Pb2CdSnS4 [Pmm2]
functional: HISS
calculated bandgap energy: 0.27 eV

Pb3Sn2Se2Te3 [R3m]
functional: MS0
calculated direct band gap: 0.203 eV